First-principles data

We ran TASK on r²SCAN geometries on Ga-doped 3C-SiC (F-43m) with 3.7% of the C sites substituted (1.8×10²¹ cm⁻³) (periodic array of neutral dopants, at the undoped r2SCAN lattice, no spin-orbit coupling) (remark: not checked against measurements; the valence band edge is ill-defined) and found that its dopant-induced shift ΔE of the lowest-lying sublevel of the majority-spin valence-band edge is -0.263 eV, its weight of the valence band maximum (VBM) state in its lowest split level, majority spin is 74 %, its doping-induced energy shift of the second-lowest VBM sublevel, majority spin is 1.517 eV and its majority-spin spectral weight of the second-lowest level of the split valence band edge is 21 %.
When zinc-blende SiC (3C, F-43m) containing 4.5×10²⁰ In atoms/cm³ in place of 0.926% of the Si atoms (periodic array of neutral dopants, at the undoped r2SCAN lattice, no spin-orbit coupling) is calculated with TASK on r²SCAN geometries (remark: not checked against measurements; its carriers are neither clearly free nor bound; the valence band edge is ill-defined), the energy of the lowest minority-spin VBM-derived level relative to the undoped VBM is -0.146 eV, the lowest E_v sublevel spectral weight (minority spin) is 39 %, the energy shift on doping of the second-lowest component of the split valence band maximum in the minority-spin channel is 0.128 eV and the spectral weight of the next-to-lowest minority-spin level formed by the splitting of the top of the valence band is 59 %.
We ran DFT (r2SCAN) on zinc-blende SiC (3C, F-43m) containing 4.5×10²⁰ Al atoms/cm³ in place of 0.926% of the Si atoms (periodic array of neutral dopants, at the undoped r2SCAN lattice, no spin-orbit coupling) (remark: not checked against measurements) and found that its energy of the lowest VBM-derived level in the doped crystal relative to the undoped VBM is -0.238 eV, its SW of the lowest VBM sublevel is 8 %, its doping-induced shift of the second-lowest sublevel of the split valence band edge is 0.047 eV and its spectral weight w of the second-lowest-lying state split from the VB edge is 91 %.
We ran LAK on r²SCAN geometries on SiGe (F-43m) with Ga on 3.7% of the Si sites (8.7×10²⁰ cm⁻³) (ordered alloy, periodic array of neutral dopants, at the undoped r2SCAN lattice, no spin-orbit coupling) (remark: not checked against measurements) and found that its energy of the lowest VBM-derived level in the doped crystal relative to the undoped VBM is -0.695 eV, its SW of the lowest VBM sublevel is 7 %, its doping-induced shift of the second-lowest sublevel of the split valence band edge is 0.163 eV and its spectral weight w of the second-lowest-lying state split from the VB edge is 92 %.